Calculated properties

At the r²SCAN+rVV10 level, Ag4Mn3Te8 in No. 166 shows a tellurium 5p occupation number per atom of 4.6 and a Te 5p-band center vs. EF (occupied states) of -2.92 eV.
At the r²SCAN+rVV10 level, C16H15Cl2NO2S in No. 2 shows a mean atomic volume of 10 Å³ per atom.